With PBE+D3(BJ), we obtain for the (110) surface of MgIn (space group P4/mmm) (14.0 Å film) a density of states within about 0.2 eV of the Fermi energy of 0.458 states/eV per atom.
With DFT-PBE, we obtain for TiMo3CN(1 0 0) (space group No. 44) (6.4 Å film) a density of states within about 0.2 eV of the Fermi energy of 0.915 states/eV per atom.